Calculated properties

Q: What does DFT (PBEsol) give for Fe1 Ti4 (I4/m) (under 6 GPa pressure)?
A: The volume is 14.3 Å³ per atom.

Task: estimate the rVV10 result for Br1 I3 Mg1 V1 (C2/m).
Answer: hole mass (harmonic mean over directions) 2.449 m_e, shear modulus (Hill average) 11.07 GPa, Young's modulus (Hill average) 28.28 GPa, highest zone-centre vibration of the computed cell 244.2 cm⁻¹, largest spin moment on one atom 2.725 μB and energy of mixing from MgVI4 and MgVBr4 in the P2/m structure 7.847 meV/atom